Calculated properties

Compound & System & Functional & Remark & Electron affinity (EA) [eV] \\
\hline
Sb2STe2 & two-dimensional (2D) nanosheet & DFT-HSE06 & doubtful & 4.74 \\